First-principles data

Q: What does ωB97M-V/SMD//B3LYP-D4 give for the Si-N bond-breaking reaction in wet etching of silicon nitride by aqueous HF plus H3O⁺ (cluster model SiF3-N(SiH3)2) (1 M pre-complexed etchant, +3 explicit H2O, associative route) (remark: this method missed its lab check; ωB97M-V's Si-N barriers are far below those from measured etch rates)?
A: The ΔG‡ at 25 °C (maximum rise in G from the reactants or any prior minimum) is 44.9 kJ mol⁻¹ and the log10 of the Eyring rate constant per bond (s⁻¹) at 25 °C and 1 M preassociated etchant is 4.9.